Computed values

the reaction Ru(acac)2(CO)2* → Ru(acac)2(CO)* + CO* on Ru(10-15) predosed with 5.9 O per nm² (1.69 nm² cell, acac: acetylacetonate) was studied in harmonic transition-state theory on optB88-vdW//rev-vdW-DF2 (remark: the same calculation in rev-vdW-DF2 missed its lab check on clean surfaces' barriers; the layer rearranges into a higher form than its reference, and a lower one may exist; the search may have missed a lower arrangement of the layer; may be too fast, as any rise to the separated fragments isn't counted), where its lg(k_fwd/s⁻¹) at 200 °C equals 12.6, its lg(k_fwd/s⁻¹) at 300 °C equals 12.7 and its lg(k_fwd/s⁻¹) at 400 °C equals 12.8.
Within harmonic transition-state theory on rev-vdW-DF2, the reaction TaCp2(NH)* + H* → TaCp(NH)* + CpH* on N-terminated ε-TaN(10-11) (remark: this method missed its lab check on barriers; the barrier may be far too high, as the path may not begin at the reactant's lowest pose; the path's real top is probably higher; only an estimate, as no saddle converged) is found to have a log10 of the forward reaction rate per site in s⁻¹ at unit coverages and 200 °C of -8.7, a log10 of the forward reaction rate per site in s⁻¹ at unit coverages and 300 °C of -4.3, a log10 of the forward reaction rate per site in s⁻¹ at unit coverages and 400 °C of -1.2 and a log10 of the site-normalized backward rate constant in s⁻¹ at unit coverages, 300 °C of -4.6.
the reaction CH3NC* → CH2NC* + H* on Ni-terminated δ-Ni2Si(100) (axes b < a < c) precovered with 15.3 Si per nm² (slab cell with a surface area of 1.05 nm²) was studied in harmonic transition-state theory on r²SCAN+rVV10//rev-vdW-DF2 (remark: the same calculation in rev-vdW-DF2 missed its lab check on clean surfaces' barriers; the barrier may be too high, as the path starts above the reactants' lowest state; the surface itself rearranges), where its lg(k_fwd/s⁻¹) at 200 °C equals 0.3, its lg(k_fwd/s⁻¹) at 300 °C equals 2.5, its lg(k_fwd/s⁻¹) at 400 °C equals 4.1 and its log10 of the site-normalized backward rate constant in s⁻¹ at unit coverages, 300 °C equals 3.0.
Within harmonic transition-state theory on r²SCAN+rVV10//rev-vdW-DF2, the splitting of surface-bound CHNH2 into surface-bound CNH2 and one hydrogen adatom on the molybdenum/silicon-terminated (110) face of tetragonal MoSi2 (remark: the same calculation in rev-vdW-DF2 missed its lab check on barriers) is found to have a lg(k_fwd/s⁻¹) at 200 °C of 9.6, a lg(k_fwd/s⁻¹) at 300 °C of 10.2, a lg(k_fwd/s⁻¹) at 400 °C of 10.7 and a log10 of the site-normalized backward rate constant in s⁻¹ at unit coverages, 300 °C of 5.9.
SiH3N(CH3)2* → N(CH3)2* + SiH3* on iPr-amd-precovered (1.3 nm⁻²) Ni/Si-terminated NiSi(111) (1.54 nm² cell, iPr-amd: N,N'-diisopropylacetamidinate) was studied in harmonic transition-state theory on optB88-vdW//rev-vdW-DF2 (remark: the same calculation in rev-vdW-DF2 missed its lab check on clean surfaces' barriers; an adsorbed state may be short-lived; only an estimate, as no saddle converged; may be too fast, as any rise to the separated fragments isn't counted), where its lg(k_fwd/s⁻¹) at 200 °C equals 11.1, its lg(k_fwd/s⁻¹) at 300 °C equals 11.4 and its lg(k_fwd/s⁻¹) at 400 °C equals 11.7.
Within harmonic transition-state theory on optB88-vdW//rev-vdW-DF2, Al(CH3CH(CH2)CH3)3(ads) → Al(CH3CH(CH2)CH3)2(ads) + CH3CH(CH2)CH3(ads) on Ni2Al3(10-11), Al termination (remark: the same calculation in rev-vdW-DF2 missed its lab check on barriers) is found to have a lg(k_fwd/s⁻¹) at 200 °C of 12.5, a lg(k_fwd/s⁻¹) at 300 °C of 12.5, a lg(k_fwd/s⁻¹) at 400 °C of 12.6, a log10 of the site-normalized backward rate constant in s⁻¹ at unit coverages, 300 °C of 4.4 and a base-10 logarithm of the reactive sticking coefficient at 300 °C of 0.0.
Within harmonic transition-state theory on optB88-vdW//rev-vdW-DF2, dissociation of adsorbed AlCl3F into AlCl3* and F* on Al-terminated ZrAl3(110) (D0₂₃ structure) (remark: the same calculation in rev-vdW-DF2 missed its lab check on barriers) is found to have a lg(k_fwd/s⁻¹) at 200 °C of 11.3, a lg(k_fwd/s⁻¹) at 300 °C of 11.6, a lg(k_fwd/s⁻¹) at 400 °C of 11.8 and a log10 of the site-normalized backward rate constant in s⁻¹ at unit coverages, 300 °C of 9.4.
Within harmonic transition-state theory on rev-vdW-DF2, RuO3(OH)(a) → RuO4(a) + H(a) on RuAl(110)-Al/Ru (remark: this method missed its lab check on barriers) is found to have a lg(k_fwd/s⁻¹) at 200 °C of 5.1, a lg(k_fwd/s⁻¹) at 300 °C of 6.5, a lg(k_fwd/s⁻¹) at 400 °C of 7.4 and a log10 of the site-normalized backward rate constant in s⁻¹ at unit coverages, 300 °C of 0.4.
Within harmonic transition-state theory on RPBE//rev-vdW-DF2, the reaction CH2CH* → CH2C* + H* on Hf/N-terminated HfN(100) is found to have a lg(k_fwd/s⁻¹) at 200 °C of -1.6, a lg(k_fwd/s⁻¹) at 300 °C of 0.8, a lg(k_fwd/s⁻¹) at 400 °C of 2.5 and a log10 of the site-normalized backward rate constant in s⁻¹ at unit coverages, 300 °C of 5.0.
the reaction CH2CCH* → CHCCH* + H* on Rh(100) was studied in harmonic transition-state theory on rev-vdW-DF2 (remark: this method missed its lab check on barriers), where its lg(k_fwd/s⁻¹) at 200 °C equals 6.1, its lg(k_fwd/s⁻¹) at 300 °C equals 7.3, its lg(k_fwd/s⁻¹) at 400 °C equals 8.2 and its log10 of the site-normalized backward rate constant in s⁻¹ at unit coverages, 300 °C equals 7.5.
Within harmonic transition-state theory on r²SCAN+rVV10//rev-vdW-DF2, the cleavage of adsorbed CH3 to adsorbed CH2 plus adsorbed H on Al/Sc-terminated Al3Sc(111) precovered to 8.6 CH3 per nm² (slab cell with a surface area of 1.16 nm²) (remark: the same calculation in rev-vdW-DF2 missed its lab check on clean surfaces' barriers) is found to have a lg(k_fwd/s⁻¹) at 200 °C of 1.6, a lg(k_fwd/s⁻¹) at 300 °C of 3.6, a lg(k_fwd/s⁻¹) at 400 °C of 5.1 and a log10 of the site-normalized backward rate constant in s⁻¹ at unit coverages, 300 °C of 2.8.
the dissociation of adsorbed SiH3N(CH3)2 into adsorbed SiH2N(CH3)2 and H on the Si-terminated C54-TiSi2(111) surface precovered with 4.4 CH3CH(CH3)O/nm² (slab cell with a surface area of 1.36 nm²) was studied in harmonic transition-state theory on RPBE//rev-vdW-DF2 (remark: the surface itself rearranges; the layer rearranges into a lower form than its reference; an adsorbed state may be short-lived; it may split as it lands; the layer has a lower arrangement that the search missed; counts from the reactant's rearranged layer; the top may be too high, as its layer is in a higher form than the reactant's; the search may have missed a lower arrangement of the layer; may be too fast, as any rise to the separated fragments isn't counted; the reactant is unbound in this method, so this means little), where its lg(k_fwd/s⁻¹) at 200 °C equals -20.5, its lg(k_fwd/s⁻¹) at 300 °C equals -15.0 and its lg(k_fwd/s⁻¹) at 400 °C equals -11.2.
Within harmonic transition-state theory on optB88-vdW//rev-vdW-DF2, the reaction Al(CH3)3* → Al(CH3)2* + CH3* on Al-terminated γ-TiAl(110) precovered with 6.6 I per nm² (1.37 nm² cell) (remark: the same calculation in rev-vdW-DF2 missed its lab check on clean surfaces' barriers; the surface itself rearranges; the saddle has no imaginary mode on a rigid slab; the layer rearranges into a higher form than its reference, and a lower one may exist; may include a further rebuilding of the surface; getting through the layer probably has a higher barrier; may be too fast, as any rise to the separated fragments isn't counted) is found to have a lg(k_fwd/s⁻¹) at 200 °C of -13.6, a lg(k_fwd/s⁻¹) at 300 °C of -9.6 and a lg(k_fwd/s⁻¹) at 400 °C of -6.8.
the reaction Ir(CH2CHCHCH2)(Cp)* → Ir(CH2CHCCH2)(Cp)* + H* on Ir(211) was studied in harmonic transition-state theory on r²SCAN+rVV10//rev-vdW-DF2 (remark: the same calculation in rev-vdW-DF2 missed its lab check on barriers; the barrier may be too low, as DFT didn't follow the whole path; DFT didn't follow the whole path), where its lg(k_fwd/s⁻¹) at 200 °C equals 11.2, its lg(k_fwd/s⁻¹) at 300 °C equals 11.7, its lg(k_fwd/s⁻¹) at 400 °C equals 12.0 and its log10 of the site-normalized backward rate constant in s⁻¹ at unit coverages, 300 °C equals -1.1.
the reaction Si2H6* → 2 SiH3* on Ru/Si-terminated CsCl-type RuSi(110) precovered with 7.2 Cl per nm² (0.97 nm² cell) was studied in harmonic transition-state theory on rev-vdW-DF2 (remark: this method missed its lab check on clean surfaces' barriers; the surface itself rearranges; the layer rearranges into a higher form than its reference, and a lower one may exist), where its lg(k_fwd/s⁻¹) at 200 °C equals 4.9, its lg(k_fwd/s⁻¹) at 300 °C equals 6.2, its lg(k_fwd/s⁻¹) at 400 °C equals 7.2 and its log10 of the site-normalized backward rate constant in s⁻¹ at unit coverages, 300 °C equals 7.3.
Within harmonic transition-state theory on RPBE//rev-vdW-DF2, CHNH2(a) → CNH2(a) + H(a) on CoSi2(110)-Co/Si is found to have a lg(k_fwd/s⁻¹) at 200 °C of 5.3, a lg(k_fwd/s⁻¹) at 300 °C of 6.8, a lg(k_fwd/s⁻¹) at 400 °C of 7.9 and a log10 of the site-normalized backward rate constant in s⁻¹ at unit coverages, 300 °C of 8.8.
the reaction Ti(CH3)2Cp2* + H* → Ti(CH3)Cp2* + CH4* on Si/Ti-terminated Ti5Si3(0001) was studied in harmonic transition-state theory on optB88-vdW//rev-vdW-DF2 (remark: the same calculation in rev-vdW-DF2 missed its lab check on barriers; the program warned about an electronic state), where its log10 of the forward reaction rate per site in s⁻¹ at unit coverages and 200 °C equals -10.6, its log10 of the forward reaction rate per site in s⁻¹ at unit coverages and 300 °C equals -6.3 and its log10 of the forward reaction rate per site in s⁻¹ at unit coverages and 400 °C equals -3.2.
the reaction RhCl(CO)* → RhCl* + CO* on Si-terminated MnP-type RhSi(011) (b < a < c) with 15.2 Si per nm² preadsorbed (slab cell with a surface area of 1.58 nm²) was studied in harmonic transition-state theory on r²SCAN+rVV10//rev-vdW-DF2 (remark: the same calculation in rev-vdW-DF2 missed its lab check on clean surfaces' barriers; an adsorbed state may be short-lived; the barrier may be too high, as the path starts above the reactants' lowest state), where its lg(k_fwd/s⁻¹) at 200 °C equals 0.5, its lg(k_fwd/s⁻¹) at 300 °C equals 2.7 and its lg(k_fwd/s⁻¹) at 400 °C equals 4.2.
the elementary step CH2CCH2* + * → CH2CCH* + H* on NiAl(100) with Al termination was studied in harmonic transition-state theory on rev-vdW-DF2 (remark: this method missed its lab check on barriers), where its lg(k_fwd/s⁻¹) at 200 °C equals 3.6, its lg(k_fwd/s⁻¹) at 300 °C equals 5.3, its lg(k_fwd/s⁻¹) at 400 °C equals 6.5, its log10 of the site-normalized backward rate constant in s⁻¹ at unit coverages, 300 °C equals 2.7 and its base-10 logarithm of the reactive sticking coefficient at 300 °C equals 0.0.
the elementary step Si2Cl6* → SiCl2SiCl3* + Cl* over Co/Si-terminated CoSi(100) with 20.5 Co adatoms per nm² (slab cell with a surface area of 1.17 nm²) was studied in harmonic transition-state theory on optB88-vdW//rev-vdW-DF2 (remark: the same calculation in rev-vdW-DF2 missed its lab check on clean surfaces' barriers; it may split as it lands; may be too fast, as any rise to the separated fragments isn't counted; further bonds break past the saddle), where its lg(k_fwd/s⁻¹) at 200 °C equals 10.8, its lg(k_fwd/s⁻¹) at 300 °C equals 11.1 and its lg(k_fwd/s⁻¹) at 400 °C equals 11.3.
Within harmonic transition-state theory on optB88-vdW//rev-vdW-DF2, the SiH2I2* → SiHI2* + H* step on IrSi(011) with Si termination, axes b < a < c, and 19.1 Ir per nm² preadsorbed (slab cell with a surface area of 1.57 nm²) (remark: the same calculation in rev-vdW-DF2 missed its lab check on clean surfaces' barriers; it may split as it lands; the saddle has no imaginary mode on a rigid slab; the surface itself rearranges) is found to have a lg(k_fwd/s⁻¹) at 200 °C of 10.1, a lg(k_fwd/s⁻¹) at 300 °C of 10.5 and a lg(k_fwd/s⁻¹) at 400 °C of 10.8.
the elementary step Al(CH3)2Cl* → Al(CH3)2* + Cl* on IrAl(110) (Al/Ir termination, PF3 precoverage 2.9 nm⁻²) (slab cell with a surface area of 1.02 nm²) was studied in harmonic transition-state theory on r²SCAN+rVV10//rev-vdW-DF2 (remark: the same calculation in rev-vdW-DF2 missed its lab check on clean surfaces' barriers; a bond is so stretched that an adsorbate may be little more than its pieces; it may split as it lands; no saddle was found on the path; may be too fast, as any rise to the separated fragments isn't counted), where its lg(k_fwd/s⁻¹) at 200 °C equals 8.6, its lg(k_fwd/s⁻¹) at 300 °C equals 9.5 and its lg(k_fwd/s⁻¹) at 400 °C equals 10.2.
the reaction CH3OH* → CH3* + OH* on Mo(110) precovered with 8.0 O per nm² (1.12 nm² cell) was studied in harmonic transition-state theory on optB88-vdW//rev-vdW-DF2 (remark: the same calculation in rev-vdW-DF2 missed its lab check on clean surfaces' barriers), where its lg(k_fwd/s⁻¹) at 200 °C equals 3.0, its lg(k_fwd/s⁻¹) at 300 °C equals 4.9, its lg(k_fwd/s⁻¹) at 400 °C equals 6.3 and its log10 of the site-normalized backward rate constant in s⁻¹ at unit coverages, 300 °C equals -5.7.
the reaction MoNBr2* → MoBr2* + N* on Mo/N-terminated β-Mo2N(001) was studied in harmonic transition-state theory on RPBE//rev-vdW-DF2 (remark: a lower path, on which other bonds change too, may exist; a much lower path may exist), where its lg(k_fwd/s⁻¹) at 200 °C equals -3.3, its lg(k_fwd/s⁻¹) at 300 °C equals -0.4, its lg(k_fwd/s⁻¹) at 400 °C equals 1.6 and its log10 of the site-normalized backward rate constant in s⁻¹ at unit coverages, 300 °C equals 0.2.
Within harmonic transition-state theory on r²SCAN+rVV10//rev-vdW-DF2, the reaction AlH2(EtCp)* → AlH2* + (EtCp)* on Al/Co-terminated CoAl(110) (remark: the same calculation in rev-vdW-DF2 missed its lab check on barriers; an adsorbate's ring lies on the surface, and has nearly left its metal; the saddle has no imaginary mode on a rigid slab; the energy of spin polarization is rev-vdW-DF2's; the slab's lower magnetic state isn't used) is found to have a lg(k_fwd/s⁻¹) at 200 °C of 5.5, a lg(k_fwd/s⁻¹) at 300 °C of 6.9 and a lg(k_fwd/s⁻¹) at 400 °C of 7.8.
the surface reaction CH3C(CH2)CH2* → CH3C(CH)CH2* + H* over θ-CuAl2(101) (Al/Cu termination) was studied in harmonic transition-state theory on RPBE//rev-vdW-DF2 (remark: the surface itself rearranges), where its lg(k_fwd/s⁻¹) at 200 °C equals 1.0, its lg(k_fwd/s⁻¹) at 300 °C equals 3.1 and its lg(k_fwd/s⁻¹) at 400 °C equals 4.6.
Within harmonic transition-state theory on RPBE//rev-vdW-DF2, PCH3* dissociation to CH3* + P* at the (111) surface of copper is found to have a lg(k_fwd/s⁻¹) at 200 °C of -1.8, a lg(k_fwd/s⁻¹) at 300 °C of 0.7, a lg(k_fwd/s⁻¹) at 400 °C of 2.5 and a log10 of the site-normalized backward rate constant in s⁻¹ at unit coverages, 300 °C of 8.5.
the reaction SiH2Cl2* → SiHCl2* + H* on Si-terminated tetragonal WSi2(112) precovered with 4.8 CH3 per nm² (slab cell with a surface area of 1.24 nm²) was studied in harmonic transition-state theory on optB88-vdW//rev-vdW-DF2 (remark: the same calculation in rev-vdW-DF2 missed its lab check on clean surfaces' barriers; the surface itself rearranges; the saddle is mainly another motion than the bond's breaking), where its lg(k_fwd/s⁻¹) at 200 °C equals 1.6, its lg(k_fwd/s⁻¹) at 300 °C equals 3.3, its lg(k_fwd/s⁻¹) at 400 °C equals 4.5 and its log₁₀ of the reaction probability per gas-surface collision at 300 °C, without blocking by the layer equals -9.8.
Within harmonic transition-state theory on rev-vdW-DF2, NH(ads) → H(ads) + N(ads) on Si-terminated HfSi(210) in the b < c < a axis setting (remark: this method missed its lab check on barriers) is found to have a lg(k_fwd/s⁻¹) at 200 °C of -2.8, a lg(k_fwd/s⁻¹) at 300 °C of 0.0, a lg(k_fwd/s⁻¹) at 400 °C of 2.0 and a log10 of the site-normalized backward rate constant in s⁻¹ at unit coverages, 300 °C of 2.4.
the cleavage of one I atom from adsorbed SiI2N(CH3)2 to form SiIN(CH3)2* and I* on the Sc/Si termination of ScSi(010) (axes chosen so that c < a < b) was studied in harmonic transition-state theory on r²SCAN+rVV10//rev-vdW-DF2 (remark: the same calculation in rev-vdW-DF2 missed its lab check on barriers; the saddle is mainly another motion than the bond's breaking; a reactant or product has no intact minimum), where its lg(k_fwd/s⁻¹) at 200 °C equals 11.7, its lg(k_fwd/s⁻¹) at 300 °C equals 11.8 and its lg(k_fwd/s⁻¹) at 400 °C equals 11.9.